DFT results

Formula, System, Method, Remark, "Relaxed depth of the Br that stays (below the host's highest atom, negative above it) [Å]", "Number of the slab's bonds left broken (between the atoms that remain, after relaxing)", "Number of new bonds in the slab (between the atoms that remain, after relaxing)"
"bare Si(100), with buckled dimers (p(2×2))", "one impact of a neutral 25 eV Br atom, incident along the normal, on a line that passes 1.79 Å from Si at the top and 0.84 Å from Si 1.4 Å below the top, slab at 0 K", RPBE molecular dynamics, "not checked against measurements; one trajectory, not a mean", -1.4, 4, 7